SiWO<sub>5</sub> (Pm), (001) plane strained biaxially by +1.5% by rev-vdW-DF2 → mean atomic volume 13.4 Å^3/atom
Fe<sub>2</sub>CoNi (P4/mmm) by DFT (PBE) → total magnetic moment per atom 1.91 μ_B/atom
LiCa2LaTi4O12 (I4/mmm) by AM05 → computed minimum vertical band gap 1.944 eV
RuNi<sub>2</sub>Si<sub>6</sub> (I4/mmm) by PET-OMat-S (machine-learned potential) → mean atomic volume 13.9 Å^3/atom
PdPt3 (Pm-3m) by rSCAN (remark: doubtful: it includes the strain energy of another functional's geometry) → formation enthalpy -0.02 eV atom⁻¹
Cu3Au3Sn2 (P-6m2), +1.6% biaxial strain in the (10-10) plane by DFT (PBE) → electronic density of states near the Fermi level (within about 0.2 eV) 0.269 states/eV per atom
SSeTe2Zn4 (Pm, no. 6), at 1.5 gigapascals by DFT (PBEsol) → computed bandgap 1.00 eV
H<sub>2</sub>O (P4<sub>2</sub>nm) by HSE06@PBE → computed bandgap 7.66 eV [experiment: H2O (ice, P63/mmc): optical gap 7.4 eV (ultraviolet absorption edge)]
SrAgMnF<sub>6</sub> (C2/c) by PBE+U → formation enthalpy -2.91 eV atom⁻¹
Ga<sub>2</sub>AlAsSb<sub>2</sub> (Imm2), under +3% shear between [001] and [100] by DFT (PBE) → average nearest-neighbor distance 2.591 Å, minimum first-shell coordination distance d<sub>min</sub> of As 2.521 Å, longest As–neighbour distance in the first coordination sphere 2.557 Å
In<sub>3</sub>NAs<sub>2</sub> (P3m1) by SevenNet-0 (machine-learned potential) → mean atomic volume 24.6 Å^3/atom
NiAg<sub>2</sub>In (P3m1) by PET-OMat-S (machine-learned potential) → lowest ω<sub>opt</sub>(Γ) (< 0 if imaginary) 66.12 cm-1